Crystal, Space group, System, Method, Remark, Nearest-neighbor Mn-O distance (charge state -1) [Å], "off-center distance of the Mn dopant, charge state -1 [Å]"
rutile GeO2, No. 136, Mn dopant on a Ge site, r2SCAN, this charge state isn't settled, 1.92, 0.00